BeVO2(PO4) (P1) by DFT-LDA → density 2.85 g/cm³
antiperovskite Y3TlC by r2SCAN meta-GGA → energy of formation -0.63 eV/atom
VOs8Al5B4 (P4/mmm) by r2SCAN meta-GGA → net moment 0.00 μB/atom
CsSn2 (P-3m1) by DFT (PBEsol) → volume 40.4 Å³/atom
RbAuC4 (P6/mmm) by r2SCAN+rVV10 → net moment 0.00 μB/atom
Li4(BH4)Cl3 (P31c) by DFT (PBEsol) → net moment 0.00 μB/atom
CaTaN2 (R-3m) by DFT (PBEsol) → resistivity at 300 K of a square wire 8 nm wide 44.5 μΩ cm
AgSbP2Se6 (R-3) by r2SCAN meta-GGA → static permittivity 28.5